{"compound": "2H-aluminium nitride", "system": "point defect Ru_Al, charge +2, spin 1/2, about Cs symmetry, nucleus: Al with 4 N at 1.86 to 1.96 Å, 3.05 Å from the atom with the most spin, mean of 2 alike", "method": "DD-PBE0 on HSE06 geometries", "remark": "the isotropic part lacks core polarization", "isotropic hyperfine parameter a for ²⁷Al [MHz]": 4.36, "²⁷Al dipolar hyperfine coupling b (A_∥ = a_iso + 2b) [MHz]": 1.08}